Compound, Symmetry, System, Functional, Remark, Result
Sr2HfTiO6, I4/m, -1.5% biaxial strain in the (001) plane, PBEsol, -, "energy relative to the unstrained cell 6.054 meV/atom; mean in-plane stress, positive in tension -4.937 GPa"
clausthalite (lead monoselenide), -, +0.5% biaxial strain in the (111) plane, MACE-MPA-0 (machine-learned potential), -, "energy relative to the unstrained cell 0.281 meV/atom; mean in-plane stress, positive in tension 0.297 GPa"
NbTi3O8, C2/m, -2.4% biaxial strain in the (001) plane, PBEsol, -, "energy relative to the unstrained cell 11.31 meV/atom; mean in-plane stress, positive in tension -7.008 GPa"
Y3Sc4N7, C2/m, -3.6% biaxial strain in the (001) plane, PBE, doubtful, energy relative to the unstrained cell 45.61 meV/atom
LaYO3, Cm, +2% biaxial strain in the (001) plane, LDA, -, "energy relative to the unstrained cell 8.716 meV/atom; mean in-plane stress, positive in tension 4.850 GPa"
Ga3AlP3As, Cm, +2% biaxial strain in the (001) plane, GFN1-xTB (tight binding), -, "energy relative to the unstrained cell 6.306 meV/atom; mean in-plane stress, positive in tension 2.216 GPa"
Na2Zn2CSe, P4mm, +3% uniaxial strain along [110], PET-OMat-S (machine-learned potential), -, "energy relative to the unstrained cell 3.732 meV/atom; uniaxial stress, positive in tension 2.181 GPa"
SnSi4Ge5, Cm, "+3.6% biaxial strain in the (010) plane, other dimensions held", PET-OMat-S (machine-learned potential), -, "energy relative to the unstrained cell 27.99 meV/atom; mean in-plane stress, positive in tension 4.903 GPa"
Pb5S4Se, C2/m, -1.5% biaxial strain in the (001) plane, SevenNet-l3i5 (machine-learned potential), -, "energy relative to the unstrained cell 3.474 meV/atom; mean in-plane stress, positive in tension -1.357 GPa"
CuAu-ordered Ga2SbAs, P-4m2, +0.75% biaxial strain in the (100) plane, PBE, doubtful: it includes the strain energy of another functional's geometry, energy relative to the unstrained cell -3.190 meV/atom
HfAgGa2, P4/mmm, -1.5% biaxial strain in the (001) plane, SevenNet-0 (machine-learned potential), -, "energy relative to the unstrained cell 2.520 meV/atom; mean in-plane stress, positive in tension -1.554 GPa"
protoenstatite (magnesium metasilicate), -, -1.2% biaxial strain in the (001) plane, LDA, -, "energy relative to the unstrained cell 2.741 meV/atom; mean in-plane stress, positive in tension -3.176 GPa"
Ge5Si3, Cm, +3% biaxial strain in the (001) plane, LDA, -, "energy relative to the unstrained cell 18.64 meV/atom; mean in-plane stress, positive in tension 4.432 GPa"
Mg3P2 (trimagnesium diphosphide), Pn-3m, +1.5% biaxial strain in the (111) plane, SevenNet-0 (machine-learned potential), -, "energy relative to the unstrained cell 3.344 meV/atom; mean in-plane stress, positive in tension 1.562 GPa"
ZrSe2 (zirconium(IV) selenide), P-3m1, +2% uniaxial strain along [1-100], PBE+D3(BJ), -, "energy relative to the unstrained cell 2.946 meV/atom; uniaxial stress, positive in tension 2.090 GPa"
Pb2HfTiO6, I4/m, -0.8% biaxial strain in the (001) plane, PBEsol, -, "energy relative to the unstrained cell 1.742 meV/atom; mean in-plane stress, positive in tension -2.464 GPa"